Calculations on LiGaS2 (I-42d) with PET-OMat-S+D3(BJ) (machine-learned potential) yield a single-crystal elastic constant C44 of 36.31 GPa, a ν (Hill average) of 0.294, a longitudinal wave velocity of the polycrystalline aggregate of 5.194 km s⁻¹, a transverse sound velocity v_t of the polycrystalline aggregate of 2.804 km s⁻¹ and an elastic Debye temperature θ_D of 346.3 K.

Calculations on ordered In0.5Al0.5P0.5As0.5 (P3m1) with PET-OMat-S (machine-learned potential) yield a single-crystal elastic constant C44 of 28.02 GPa, a ν (Hill average) of 0.274, a hardness (Vickers, empirical estimate) of 4.937 GPa, a longitudinal wave velocity of the polycrystalline aggregate of 5.046 km s⁻¹, a transverse sound velocity v_t of the polycrystalline aggregate of 2.814 km s⁻¹ and an elastic Debye temperature θ_D of 319.4 K.

Calculations on AlZnLiBa (R3m) with SevenNet-0 (machine-learned potential) yield a single-crystal elastic constant C44 of 11.31 GPa, a ν (Hill average) of 0.305, a longitudinal wave velocity of the polycrystalline aggregate of 3.783 km s⁻¹, a transverse sound velocity v_t of the polycrystalline aggregate of 2.002 km s⁻¹ and an elastic Debye temperature θ_D of 224.8 K.

With PET-MAD-S 1.6 (machine-learned potential), we obtain for Hf3Zr3RuSb2 (P-62m) a single-crystal elastic constant C44 of 67.16 GPa, a ν (Hill average) of 0.304, a longitudinal wave velocity of the polycrystalline aggregate of 4.243 km s⁻¹, a transverse sound velocity v_t of the polycrystalline aggregate of 2.250 km s⁻¹ and an elastic Debye temperature θ_D of 269.6 K.

With HSE06, we obtain for MnCo2Fe9 (P4/mmm) a single-crystal elastic constant C44 of -60.49 GPa and a maximum local spin moment of 3.976 Bohr magnetons.

With PET-OMAD-S+D3(BJ) (machine-learned potential), we obtain for Al3GaIn3Sb7 (R3m) a single-crystal elastic constant C44 of 20.84 GPa, a ν (Hill average) of 0.296, a hardness (Vickers, empirical estimate) of 3.611 GPa, a longitudinal wave velocity of the polycrystalline aggregate of 3.953 km s⁻¹, a transverse sound velocity v_t of the polycrystalline aggregate of 2.126 km s⁻¹ and an elastic Debye temperature θ_D of 226.9 K.

With PET-OMat-S (machine-learned potential), we obtain for Pd9MnV2 (P4/mmm) a single-crystal elastic constant C44 of 98.63 GPa, a ν (Hill average) of 0.298, a longitudinal wave velocity of the polycrystalline aggregate of 5.006 km s⁻¹, a transverse sound velocity v_t of the polycrystalline aggregate of 2.685 km s⁻¹ and an elastic Debye temperature θ_D of 363.2 K.

With PET-OMat-S (machine-learned potential), we obtain for LiZrGe (I4/mmm) a single-crystal elastic constant C44 of 41.15 GPa, a ν (Hill average) of 0.241, a longitudinal wave velocity of the polycrystalline aggregate of 5.012 km s⁻¹, a transverse sound velocity v_t of the polycrystalline aggregate of 2.927 km s⁻¹ and an elastic Debye temperature θ_D of 368.7 K.

With SevenNet-0+D3(BJ) (machine-learned potential), we obtain for ordered Sc0.125Al0.75Ga0.125N (P3m1) a single-crystal elastic constant C44 of 75.95 GPa, a ν (Hill average) of 0.306, a longitudinal wave velocity of the polycrystalline aggregate of 9.262 km s⁻¹, a transverse sound velocity v_t of the polycrystalline aggregate of 4.895 km s⁻¹ and an elastic Debye temperature θ_D of 732.8 K.

Calculations on Pt6AgAuZn4 (I4/mmm) with PET-OMat-S (machine-learned potential) yield a single-crystal elastic constant C44 of 67.82 GPa, a ν (Hill average) of 0.364, a longitudinal wave velocity of the polycrystalline aggregate of 3.880 km s⁻¹, a transverse sound velocity v_t of the polycrystalline aggregate of 1.796 km s⁻¹ and an elastic Debye temperature θ_D of 242.8 K.

With PET-OMAD-S (machine-learned potential), we obtain for ordered CaZn2S2.5Te0.5 (P3) a single-crystal elastic constant C44 of 11.46 GPa, a ν (Hill average) of 0.380, a longitudinal wave velocity of the polycrystalline aggregate of 4.427 km s⁻¹, a transverse sound velocity v_t of the polycrystalline aggregate of 1.947 km s⁻¹ and an elastic Debye temperature θ_D of 227.6 K.

Calculations on Cu3P2 (P42/nmc) with MACE-MPA-0 (machine-learned potential) yield a single-crystal elastic constant C44 of 38.77 GPa, a ν (Hill average) of 0.328, a longitudinal wave velocity of the polycrystalline aggregate of 4.979 km s⁻¹, a transverse sound velocity v_t of the polycrystalline aggregate of 2.522 km s⁻¹ and an elastic Debye temperature θ_D of 334.8 K.

Calculations on Ni2YSb (P63/mmc) with PET-OMat-S (machine-learned potential) yield a single-crystal elastic constant C44 of 55.73 GPa, a ν (Hill average) of 0.308, a longitudinal wave velocity of the polycrystalline aggregate of 4.733 km s⁻¹, a transverse sound velocity v_t of the polycrystalline aggregate of 2.490 km s⁻¹ and an elastic Debye temperature θ_D of 318.4 K.

With PET-OMat-S (machine-learned potential), we obtain for Al2CuCo (I4/mmm) a single-crystal elastic constant C44 of 108.7 GPa, a ν (Hill average) of 0.300, a longitudinal wave velocity of the polycrystalline aggregate of 6.279 km s⁻¹, a transverse sound velocity v_t of the polycrystalline aggregate of 3.357 km s⁻¹ and an elastic Debye temperature θ_D of 482.4 K.

Calculations on ordered Cd0.5Zn0.5S0.25Te0.75 (R3m) with Stillinger-Weber (force field) yield a single-crystal elastic constant C44 of 21.37 GPa, a ν (Hill average) of 0.318, a longitudinal wave velocity of the polycrystalline aggregate of 3.773 km s⁻¹, a transverse sound velocity v_t of the polycrystalline aggregate of 1.950 km s⁻¹ and an elastic Debye temperature θ_D of 212.9 K.

Calculations on ordered Hg0.75Mg0.25S0.25Te0.75 (R3m) with SG4 yield a single-crystal elastic constant C44 of 9.95 GPa, a ν (Hill average) of 0.372, a longitudinal wave velocity of the polycrystalline aggregate of 2.917 km s⁻¹, a transverse sound velocity v_t of the polycrystalline aggregate of 1.317 km s⁻¹ and an elastic Debye temperature θ_D of 139.5 K.